Computed values

According to revPBE, the Cl_{O} defect (6-fold site) in BaSrTi2O6 (space group No. 160) (1 out of 18) (remark: doubtful: it includes the strain energy of another functional's geometry) has a ΔE_sub of 3.0 eV.

According to SevenNet-l3i5 (machine-learned potential), the Zn_{In} defect in Al3InN4 (space group No. 215) (1 out of 4) has a ΔE_sub of 0.4 eV.

At the PBE+D3(BJ) level, the P_{S} defect (site 3 of 3) in Sn2S3Se (space group No. 156) (1 out of 12) shows a ΔE_sub of 2.0 eV.

According to rev-vdW-DF2, the P_{Se} defect (next to 3 Ti) in TiMoS2Se2 (space group No. 156) (1 out of 8) has a ΔE_sub of 1.7 eV.